Computed values

formula  space group  theory  formation energy from the elements [eV atom⁻¹]
triclinic Rb2Li2SiO4  P-1, No. 2  DFT-r2SCAN  -2.39